DFT results

## Lu4Zr3O12 in P-1, #2
r²SCAN+rVV10 results
theoretical density: 8.02 g/cm³
signed distance to the hull of all other phases (positive above): -22 meV atom⁻¹
cohesive energy: 7.56 eV atom⁻¹

## Be2Sn2As3P in C2, #5
r2SCAN results
theoretical density: 4.91 g/cm³
signed distance to the hull of all other phases (positive above): 3 meV atom⁻¹
cohesive energy: 3.52 eV atom⁻¹

## ZnMoSeO6 in P2_12_12, #18
r²SCAN+rVV10 results
theoretical density: 5.07 g/cm³
signed distance to the hull of all other phases (positive above): 48 meV atom⁻¹
cohesive energy: 4.62 eV atom⁻¹

## Ba2NdAlO5 in P2_1, #4
r²SCAN+rVV10 results
theoretical density: 5.89 g/cm³
signed distance to the hull of all other phases (positive above): 13 meV atom⁻¹

## TiSeS in R3m, #160
r²SCAN+rVV10 results
theoretical density: 4.24 g/cm³
signed distance to the hull of all other phases (positive above): 20 meV atom⁻¹
cohesive energy: 4.96 eV atom⁻¹

## SrSb2Te8Se2 in C222_1, #20
r2SCAN results
theoretical density: 5.37 g/cm³
signed distance to the hull of all other phases (positive above): 125 meV atom⁻¹
cohesive energy: 2.63 eV atom⁻¹

## WRe3 in P6_3/mmc, #194
r2SCAN results
theoretical density: 20.47 g/cm³
cohesive energy: 7.49 eV atom⁻¹
electronic DOS g(E_F): 1.017 per eV per atom

## ZnTiN2 in Pna21
r2SCAN results
theoretical density: 4.90 g/cm³
signed distance to the hull of all other phases (positive above): -57 meV atom⁻¹
cohesive energy: 5.00 eV atom⁻¹